1. SnMgSc (#62): r²SCAN average volume per atom 23 Å³/atom
2. ZrBr2 (#2): r2SCAN+rVV10 calculated band gap 0.7 eV
3. Pu2Rb2F7 (#65): r²SCAN calculated band gap 0.0 eV
4. Ni2BiTe2 (#194): r2SCAN+rVV10 elastic stiffness constant C11 122 GPa, elastic stiffness constant C12 55.4 GPa, elastic stiffness constant C13 27.9 GPa, elastic stiffness constant C33 47.3 GPa, elastic stiffness constant C44 20.4 GPa
5. KMn8O16 (P-1): r2SCAN+U plasma energy ħω_p 0.80 eV, rms Fermi velocity ⟨v_F²⟩^(1/2) 1.14 ×10⁵ m/s, ρ0λ product 91.6 ×10⁻¹⁶ Ω m², min. plasma freq. 0.30 eV, ωp,max 1.27 eV, ρλ product along the best axis 36.8 ×10⁻¹⁶ Ω m²
6. BaLaPd8B2 (P6/mmm): r²SCAN heat of formation -0.6 eV/atom
7. C18H10F8 (P-1): r2SCAN+rVV10 C 2p electron count per atom (filled states) 2.6, band center ε_2p − E_VBM of occupied C states -5.71 eV, H 1s electron count per atom (filled states) 0.7, band center ε_1s − E_VBM of occupied H states -6.46 eV, F 2p electron count per atom (filled states) 5.1, band center ε_2p − E_VBM of occupied F states -6.87 eV
8. WCoCa2O6 (#14): HSE06 magnitude of the largest Co magnetic moment within atomic spheres 2.63 μ_B
9. GaCuFeTi (#216): r²SCAN largest on-site spin moment (sphere-integrated) 2.01 μ_B
10. AuIrBa2N (#123): r2SCAN+rVV10 elastic stiffness constant C11 112 GPa, elastic stiffness constant C12 29.8 GPa, elastic stiffness constant C13 32.4 GPa, elastic stiffness constant C33 330 GPa, elastic stiffness constant C44 19.7 GPa, elastic stiffness constant C66 18.8 GPa
11. CsRb2YBr6 (P21/c): r2SCAN+rVV10 average volume per atom 39 Å³/atom
12. Pt4TiLi3 (#139): r²SCAN ε1 at 633 nm -14, absorptive part ε2 of the complex permittivity for 633 nm light 20
13. Au4Mg2LaCa (#123): r²SCAN ρλ along the worst axis 12.3 ×10⁻¹⁶ Ω m²
14. ZnYF5 (#15): r²SCAN calculated band gap 5.9 eV
15. Rh4Pb5 (Fmmm): r²SCAN density of states at the Fermi level with spin-orbit coupling 0.41 per eV per atom
16. OsAg2TlCl8 (#2): r2SCAN+rVV10 average volume per atom 24 Å³/atom